Calculated properties

## α-cristobalite SiO2(101) with 4.9 single silanols per nm², gain peak (mostly the antisymmetric C-H stretch of CH3 bonded to Hf) in the infrared difference spectrum (after less before, reacting groups only, field normal to the surface, 20 cm-1 line width) of the step O-H* + Hf(MeCp)2Me(OMe) → O-Hf(MeCp)2Me* + MeOH, 1.6 nm² cell
r2SCAN+rVV10 results
remark: such values missed their lab check in r2SCAN+rVV10; the product may have lower forms
harmonic wavenumber: 3082 cm^-1

## β-Si3N4(0001) with 6.0 NH2 and 6.0 NH per nm², band of the bend of NH bonded to two Si (mixed with the antisymmetric Si-N stretch of NH bonded to two Si; the higher in wavenumber of 2 such; one mode per cell) at the reacting site before the step N-HfCl(NH2)2* + NH3 → N-Hf(NH2)3* + HCl (earlier: HfCl4 binds at N-H and loses Cl as HCl, then NH3 replaces the grafted group's Cl with NH2, releasing HCl (twice)), 1.5 nm² cell
rev-vdW-DF2 results
remark: such values missed their lab check in r2SCAN+rVV10
harmonic wavenumber: 1132 cm^-1

## otherwise H-passivated Si(001)-(2×1) surface, band of the antisymmetric Ge-H stretch of GeH2 bonded to two Ge (one mode per cell) at the reacting site after the step Ge2H6(g) → Ge2H5* + H* (at the two atoms of one dimer (bare Si and bare Ge)), slab model with a cell area of 2.4 nm²
rev-vdW-DF2 results
remark: the product may have lower forms
harmonic wavenumber: 2038 cm^-1

## bare Ru(0001), band of the torsion of CH3 bonded to N (the lower in wavenumber of 2 such; 2 modes per cell) at the reacting site after the step Ta(NMe2)5 → Ta(NMe2)4* + NMe2*, 1.0 nm² cell
r2SCAN+rVV10 results
remark: such values missed their lab check in r2SCAN+rVV10; the product may have lower forms
harmonic band position averaged over modes with intensities as weights: 325 cm^-1
harmonic freq. (deuterated, H → D): 283 cm^-1